Simulation summary

r²SCAN run on Ti7NiSi8 (Pm), +2.4% biaxial strain parallel to (001) finished: a-axis lattice constant = 6.527 Å, lattice parameter b = 3.721 Å, cell length c = 9.757 Å, ρ_calc = 4.335 g/cc, nearest-neighbor distance averaged over all atoms = 2.477 Å, smallest first-neighbour distance of titanium = 2.473 Å
WC run on BaCaTi2O6 (P4mm) (remark: doubtful: it relaxed to a cell whose proportions differ from the given one's by over 8%) finished: average electron effective mass = 0.60 m₀
PBE+D3 run on Ga4TeSe2S (P3m1) (remark: doubtful: it includes the strain energy of another functional's geometry) finished: ΔHf = -0.53 eV per atom
GGA-PBE run on CaRuO3 (I4/mcm) (remark: doubtful) finished: largest local magnetic moment (spin contribution) = 1.309 Bohr magnetons